Simulation summary

| formula | case | functional | remark | initial-state O 1s binding-energy shift (relative to its element's mean in the defect-free film) [eV] | initial-state O 1s binding-energy shift (relative to the same atom without the defect) [eV] |
|---|---|---|---|---|---|
| amorphous InGaZnO4 of low density (5.24 g/cm³) | O atom (bonded to 2 In and 2 Zn; 3.48 Å from the defect) at an O vacancy holding one H (charge +1; as H on metal; the missing O was bonded to 1 In, 2 Ga and 1 Zn; nearest metals Ga at 2.0 Å, Ga at 2.0 Å, Zn at 2.1 Å, In at 2.4 Å and Zn at 3.7 Å) | r2SCAN | not checked against measurements; a learned potential made the glass; the structure isn't a minimum in HSE06; without the cell's charged background, about 0.2 eV higher per unit of positive charge; with the core hole its sign may differ | 0.28 | 0.17 |